Calculated properties

r2SCAN meta-GGA run on Cu2Te (copper(I) telluride) [P2_1/c, No. 14] finished: calculated energy band gap = 0.0 eV; vs expt.: Cu2Te (phase not stated): optical gap = 1.04 eV (optical)
HSE06 hybrid DFT run on Ra2ZnWO6 [R-3m] finished: calculated energy band gap = 4.5 eV
GW (G₀W₀@r²SCAN) run on Y3RhTe4 (yttrium rhodium telluride) [Cc, No. 9], start: r²SCAN finished: calculated energy band gap = 1.0 eV
HSE06+D3 run on SnF2 (stannous fluoride) [C2/c, No. 15] finished: calculated energy band gap = 4.1 eV